HSE06 on r²SCAN geometries predicts that an In atom (bonded to 5 O; 3.77 Å from the defect) (the higher in coupling of 2 such) at interstitial H (charge -1; as H on metal; nearest metals Ga at 1.6 Å, In at 2.0 Å, Zn at 3.0 Å, Ga at 3.1 Å and In at 3.5 Å) in amorphous mixed oxide of indium, gallium and zinc in the atomic proportions 2:3:1 (remark: such values missed their lab check, which had only other elements; a learned potential made the glass; usually not the lowest form at this charge; includes a lasting rearrangement of the glass) has a quadrupole coupling constant C_Q of ¹¹⁵In of 190 MHz. LAK on r²SCAN geometries gives an In atom (bonded to 5 O; 3.28 Å from the defect) at an O vacancy holding one H (charge +1; as H on metal; the missing O was bonded to 4 In; nearest metals In at 2.0 Å, In at 2.2 Å, In at 2.4 Å, In at 2.6 Å and In at 3.3 Å) in amorphous In-Ga-O with In:Ga = 3:1 (remark: such values missed their lab check, which had only other elements; a learned potential made the glass) a quadrupole coupling constant C_Q of ¹¹⁵In of -289 MHz. HSE06 on r²SCAN geometries gives an In atom (bonded to 5 O; 2.27 Å from the defect) at an O vacancy holding two H (charge 0; as two H on metals; the missing O was bonded to 3 In; nearest metals In at 1.8 Å, In at 2.3 Å, In at 2.4 Å, In at 3.1 Å and In at 3.3 Å) in amorphous In-Zn-O with In:Zn = 5:1 (remark: such values missed their lab check, which had only other elements; a learned potential made the glass) a quadrupole coupling constant C_Q of ¹¹⁵In of 309 MHz. HSE06 on r²SCAN geometries gives an In atom (bonded to 5 O at 2.02 to 2.15 Å) in amorphous mixed oxide of indium, gallium and zinc in the atomic proportions 10:1:1 (no defects, quench #7) (remark: such values missed their lab check, which had only other elements; a learned potential made the glass) a quadrupole coupling constant C_Q of ¹¹⁵In of 284 MHz. LAK on r²SCAN geometries predicts that an In atom (bonded to 6 O; 3.95 Å from the defect) at an O vacancy holding two H (charge +2; as one H on metal and a hydroxyl; the missing O was bonded to 1 Ga and 3 Zn; nearest metals Zn at 1.9 Å, Zn at 2.0 Å, Zn at 2.3 Å, Ga at 3.1 Å and Zn at 3.4 Å) in amorphous In-Ga-Zn oxide (In:Ga:Zn = 2:1:3) (remark: such values missed their lab check, which had only other elements; a learned potential made the glass) has a quadrupole coupling constant C_Q of ¹¹⁵In of 242 MHz. LAK on r²SCAN geometries gives an In atom (bonded to 6 O; 3.76 Å from the defect) at interstitial H (charge -1; as H on metal; nearest metals In at 1.9 Å, In at 2.0 Å, In at 2.9 Å, In at 3.3 Å and In at 3.4 Å) in In2O3 in the amorphous phase (remark: such values missed their lab check, which had only other elements; a learned potential made the glass; the structure isn't a minimum in HSE06; usually not the lowest form at this charge) a quadrupole coupling constant C_Q of ¹¹⁵In of -254 MHz. r2SCAN meta-GGA predicts that an In atom (bonded to 5 O; 3.38 Å from the defect) at interstitial H (charge -1; as a hydroxyl; nearest metals Ga at 2.4 Å, Ga at 2.4 Å, In at 2.8 Å, Ga at 2.9 Å and Ga at 3.0 Å) in amorphous mixed oxide of indium, gallium and zinc in the atomic proportions 1:2:1 (remark: such values missed their lab check, which had only other elements; a learned potential made the glass; it may ionize in a larger cell; metals trap two of the electrons, and in HSE06 such forms are almost never as stable as charge +1; includes a lasting rearrangement of the glass) has a quadrupole coupling constant C_Q of ¹¹⁵In of -297 MHz and a quadrupolar asymmetry of 0.59. LAK on r²SCAN geometries predicts that an In atom (bonded to 6 O; 3.20 Å from the defect) at an O vacancy with one H 4.0 Å away (charge +1; as H on metal; the missing O was bonded to 1 In and 2 Zn; the metals nearest to the vacant site are Zn at 1.8 Å, In at 2.2 Å, Zn at 2.3 Å, In at 2.8 Å and Ga at 3.1 Å) in InGaZnO4 (amorphous, quench rate = 270 K/ps) (remark: such values missed their lab check, which had only other elements; a learned potential made the glass; includes a lasting rearrangement of the glass) has a quadrupole coupling constant C_Q of ¹¹⁵In of -109 MHz. r2SCAN meta-GGA gives an In atom (bonded to 5 O at 2.05 to 2.26 Å) in amorphous mixed oxide of indium, gallium and zinc in the atomic proportions 4:1:1 (no defects, quench #7) (remark: such values missed their lab check, which had only other elements; a learned potential made the glass) a quadrupole coupling constant C_Q of ¹¹⁵In of -184 MHz and a quadrupolar asymmetry of 0.61. HSE06 on r²SCAN geometries predicts that an In atom (bonded to 5 O; 3.61 Å from the defect) at an O vacancy (charge +2; the missing O was bonded to 2 In and 2 Zn; nearest metals Zn at 2.2 Å, In at 2.5 Å, In at 2.6 Å, Zn at 2.7 Å and Zn at 3.1 Å) in amorphous In-Zn oxide (In:Zn = 1:2) (remark: such values missed their lab check, which had only other elements; a learned potential made the glass) has a quadrupole coupling constant C_Q of ¹¹⁵In of -82 MHz. r2SCAN meta-GGA gives an In atom (bonded to 6 O at 2.15 to 2.39 Å) in amorphous mixed oxide of indium, gallium and zinc in the atomic proportions 5:1:6 (no defects, quench #5) (remark: such values missed their lab check, which had only other elements; a learned potential made the glass) a quadrupole coupling constant C_Q of ¹¹⁵In of 227 MHz and a quadrupolar asymmetry of 0.56. HSE06 on r²SCAN geometries predicts that an In atom (bonded to 6 O and 1 H; to 6 O without the defect; 2.30 Å from the defect) at interstitial H (charge -1; as H on metal; nearest metals Ga at 1.8 Å, In at 2.1 Å, In at 2.3 Å, In at 3.0 Å and Ga at 3.3 Å) in amorphous In-Ga-O with In:Ga = 1:1 (remark: such values missed their lab check, which had only other elements; a learned potential made the glass; usually not the lowest form at this charge) has a quadrupole coupling constant C_Q of ¹¹⁵In of -204 MHz. HSE06 on r²SCAN geometries gives an In atom (bonded to 5 O at 2.09 to 2.17 Å) in amorphous In-Ga-Zn oxide (In:Ga:Zn = 3:2:1) (defect-free, quenched sample 7) (remark: such values missed their lab check, which had only other elements; a learned potential made the glass) a quadrupole coupling constant C_Q of ¹¹⁵In of 304 MHz. HSE06 on r²SCAN geometries predicts that an In atom (bonded to 5 O; 3.61 Å from the defect) at an O vacancy holding one H (charge -1; as H on metal; the missing O was bonded to 1 In and 2 Ga; nearest metals Ga at 1.7 Å, In at 1.8 Å, Ga at 2.2 Å, Ga at 3.2 Å and Ga at 3.3 Å) in amorphous In-Ga oxide (In:Ga = 1:5) (remark: such values missed their lab check, which had only other elements; a learned potential made the glass; metals trap two of the electrons, and in HSE06 such forms are almost never as stable as charge +1) has a quadrupole coupling constant C_Q of ¹¹⁵In of 122 MHz. LAK on r²SCAN geometries predicts that an In atom (bonded to 5 O; 3.07 Å from the defect) at interstitial H (charge -1; as a hydroxyl; nearest metals In at 2.5 Å, In at 2.5 Å, In at 2.5 Å, Ga at 2.9 Å and Ga at 3.1 Å) in amorphous In-Ga-O with In:Ga = 1:2 (remark: such values missed their lab check, which had only other elements; a learned potential made the glass; metals trap two of the electrons, and in HSE06 such forms are almost never as stable as charge +1; includes a lasting rearrangement of the glass) has a quadrupole coupling constant C_Q of ¹¹⁵In of -250 MHz. HSE06 on r²SCAN geometries gives an In atom (bonded to 6 O; 3.67 Å from the defect) at interstitial H (charge +1; as a hydroxyl; nearest metals In at 2.6 Å, In at 2.7 Å, In at 2.8 Å, In at 2.9 Å and In at 3.0 Å) in amorphous In-Zn-O with In:Zn = 2:1 (remark: such values missed their lab check, which had only other elements; a learned potential made the glass) a quadrupole coupling constant C_Q of ¹¹⁵In of 294 MHz. LAK on r²SCAN geometries predicts that an In atom (bonded to 5 O; to 6 O without the defect; 3.67 Å from the defect) at interstitial H (charge -1; as a hydroxyl; nearest metals In at 2.4 Å, In at 2.5 Å, In at 2.5 Å, In at 2.6 Å and Ga at 3.0 Å) in amorphous In-Ga oxide (In:Ga = 2:1) (remark: such values missed their lab check, which had only other elements; a learned potential made the glass; metals trap two of the electrons, and in HSE06 such forms are almost never as stable as charge +1; includes a lasting rearrangement of the glass) has a quadrupole coupling constant C_Q of ¹¹⁵In of 208 MHz. HSE06 on r²SCAN geometries gives an In atom (bonded to 5 O; 3.07 Å from the defect) at an O vacancy holding one H (charge -1; as H on metal; the missing O was bonded to 1 In, 1 Ga and 1 Zn; nearest metals Ga at 1.5 Å, In at 1.8 Å, Zn at 2.1 Å, In at 3.6 Å and In at 3.6 Å) in amorphous mixed oxide of indium, gallium and zinc in the atomic proportions 2:1:1 (remark: such values missed their lab check, which had only other elements; a learned potential made the glass; it may ionize in a larger cell; metals trap two of the electrons, and in HSE06 such forms are almost never as stable as charge +1; the sign means little, as η is near 1) a quadrupole coupling constant C_Q of ¹¹⁵In of -151 MHz. r2SCAN meta-GGA predicts that an In atom (bonded to 5 O at 2.08 to 2.28 Å) in amorphous In-Zn oxide (In:Zn = 1:5) (defect-free, quenched sample 3) (remark: such values missed their lab check, which had only other elements; a learned potential made the glass) has a quadrupole coupling constant C_Q of ¹¹⁵In of 350 MHz and a quadrupolar asymmetry of 0.67. r2SCAN meta-GGA gives an In atom (bonded to 6 O at 2.10 to 2.27 Å) in amorphous mixed oxide of indium, gallium and zinc in the atomic proportions 2:1:2 (no defects, quench #5) (remark: such values missed their lab check, which had only other elements; a learned potential made the glass) a quadrupole coupling constant C_Q of ¹¹⁵In of 180 MHz and a quadrupolar asymmetry of 0.72. HSE06 on r²SCAN geometries predicts that an In atom (bonded to 5 O; 2.96 Å from the defect) at an O vacancy with one H 2.0 Å away (charge -1; as H on metal; the missing O was bonded to 3 In and 1 Zn; the metals nearest to the vacant site are Zn at 1.5 Å, In at 2.0 Å, In at 2.3 Å, In at 2.8 Å and In at 3.0 Å) in amorphous In-Zn-O with In:Zn = 1:1 (remark: such values missed their lab check, which had only other elements; a learned potential made the glass; it may ionize in a larger cell; metals trap two of the electrons, and in HSE06 such forms are almost never as stable as charge +1) has a quadrupole coupling constant C_Q of ¹¹⁵In of -87 MHz. HSE06 on r²SCAN geometries predicts that an In atom (bonded to 5 O at 2.09 to 2.29 Å) in amorphous mixed oxide of indium, gallium and zinc in the atomic proportions 3:1:1 (no defects, quench #6) (remark: such values missed their lab check, which had only other elements; a learned potential made the glass) has a quadrupole coupling constant C_Q of ¹¹⁵In of 294 MHz. r2SCAN meta-GGA predicts that an In atom (bonded to 5 O at 2.07 to 2.29 Å) (the higher in coupling of 2 such) in amorphous mixed oxide of indium, gallium and zinc in the atomic proportions 5:1:3 (no defects, quench #6) (remark: such values missed their lab check, which had only other elements; a learned potential made the glass) has a quadrupole coupling constant C_Q of ¹¹⁵In of 197 MHz and a quadrupolar asymmetry of 0.82.